We ran rVV10 on HfIn2Se3 (P21/m, No. 11) and found that its formation enthalpy is -0.8 eV/atom. We ran LDA on GeNiTa (Pnma, No. 62) (remark: doubtful: it includes the strain energy of another functional's geometry) and found that its formation enthalpy is -0.5 eV/atom. When a CrB-type GeY(110) slab (Cmcm, No. 63) (11.8 Å film) is calculated with PET-OMat-S (machine-learned potential), the surface energy per unit area is 1.3 J m⁻². We ran r2SCAN+rVV10 on Ag2CrGaF8 (Cmmm) (remark: doubtful: it includes the strain energy of another functional's geometry) and found that its formation enthalpy is -2.4 eV/atom.